First-principles data

crystal  space group  system  functional  remark  result
IrNi3CuAl5  P4mm  (110) surface, 8.2 Å film  DFT (r2SCAN)  -  density of states within about 0.2 eV of the Fermi level 0.445 states/eV per atom
cesium rubidium silver bromide (CsRbAg$_2$Br$_6$)  I$\bar{4}$m2  -  DFT (r2SCAN)  -  formation energy -1.19 eV/atom
intermetallic Hf$_2$Zn$_3$(001) slab  Cmcm  8.4 Å thick film  HISS  -  work function 4.43 eV
HgZn4S2Te3  Cm  (010) surface, 8.3 Å film  Stillinger-Weber (force field)  -  surface energy 0.73 J/m2
intermetallic RuNi$_4$(110) slab  I4/m  11.9 Å thick film  DFT (r2SCAN)  -  mean distance to the nearest neighbour 2.435 Å; distance between the film's outermost nuclei 10.84 Å; shortest distance between two atoms 2.386 Å
RhSrGeSi$_2$  I4mm  neutral point defect v$_{\mathrm{Sr}}$, 25-atom simulation cell  MGGAC  -  density of states within about 0.4 eV of the Fermi level 0.396 states/eV per atom
MoO$_3$-II  -  point defect Ru$_{\mathrm{Mo}}$, substitution level 1/8  DFT (LDA)  -  net spin moment of the cell 2 μB; largest spin moment on one atom 0.953 μB
intermetallic Nb$_2$Pt  -  thin film exposing the (101) face, approx. thickness 12 Å, V instead of the outermost Nb  DFT-PBEsol  -  work function 4.41 eV
Ni3Sn  P63/mmc  Y substituting for Sn, 1 in 6  hybrid DFT (HSE06)  -  substitution energy -0.13 eV
Ga$_2$AsSb  Pmn2$_1$  point defect Si$_{\mathrm{Ga}}$ (next to 1 As and 3 Sb), substitution level 1/16  r2SCAN-L  doubtful: it includes the strain energy of another functional's geometry  substitution energy 1.46 eV
ruthenium iridium sulfide (RuIr$_3$S$_8$)  R$\bar{3}$  -  hybrid DFT (HSE06)  doubtful: it includes the strain energy of another functional's geometry  formation energy -0.46 eV/atom
Cu$_2$SiS$_3$(110) slab  Cmc2$_1$  16.3 Å thick film  r2SCAN+D4  -  surface energy 0.60 J/m2